Q: What does r2SCAN + spin-orbit coupling give for BaSr5As4 (space group C2/m)?
A: The valence-band spin splitting Δv is 0.00 meV, the valence-band spin-splitting strength αv is 0.00 eV Å, the spin splitting of the conduction band is 0.00 meV and the conduction-band spin-splitting coefficient α is 0.00 eV Å.

Task: estimate the DFT-r2SCAN result for Mg8Pd2In3 (space group Cmmm).
Answer: dNN(Mg–Pd) 2.66 Å and dNN(Mg–In) 2.93 Å

Q: What does r2SCAN+U give for CrGeVO6 (space group P42nm, tetragonal)?
A: The maximum integrated spin magnetization within an atomic sphere is 2.33 μ_B and the E(best non-AM order) − E(best AM order) is -0.6 meV per magnetic atom.

Task: estimate the r2SCAN+U result for CrOF (space group P21/m, monoclinic).
Answer: average volume per atom 12.0 Å³/atom